Computed values

Q: What does PBE+D3(BJ) give for AlBP2 (space group P-4m2) (remark: doubtful: the cell and its end members may not have kept one structure)?
A: The mixing enthalpy with respect to F-43m BP and F-43m AlP is 252.2 meV atom⁻¹.

Q: What does DFT (r2SCAN) give for Al3BP4 (space group #215) (remark: doubtful: it includes the strain energy of another functional's geometry)?
A: The mixing enthalpy with respect to F-43m BP and F-43m AlP is 172.8 meV atom⁻¹.